Crystal & Case & Method & Remark & log10 of the relative uptake rate on Ru(0001) versus SiO$_2$ at 150 °C & log10 of the relative uptake rate on Ru(0001) versus SiO$_2$ at 250 °C & log10 of the relative uptake rate on Ru(0001) versus SiO$_2$ at 350 °C \\
\hline
bare Ru(0001) versus amorphous SiO2 with 4.1 OH per nm² & initial uptake of bis(cyclopentadienyl)ruthenium after the inhibitor 3-hexyne (100 Pa; a layer with a one-molecule gap in each cell wherever it stays), precursor at 10 Pa & transition-state theory on r²SCAN+rVV10 (no better than guessing on published processes) & this method missed its lab check on sticking probabilities; first steps on ideal surfaces, not a film's selectivity; one patch of a glass that a learned potential made; the slab has a lower form; this approach missed its lab check on selectivity; uptake on Ru(0001) is rough & 8.4 & 5.9 & 4.2 \\